Computed values

ZnF2(101) (P4_2/mnm) on a Te2O5(10-1) (P2_1) substrate, fit 4
functional: r2SCAN+rVV10
ideal work of separation: 1.20 J/m2
minimum interfacial distance: 1.97 Å
interfacial dipole: -0.119 eV